DFT results

compound; symmetry; theory; remark; formation enthalpy [eV/atom]
AuSbS2; #160; revTPSS; doubtful: it includes the strain energy of another functional's geometry; 0.1